First-principles data

* body-centered cubic Ta, point defect Mo(Ta), 1/32 substitution: PBE DOS within ~0.4 eV of EF 1.248 states/eV per atom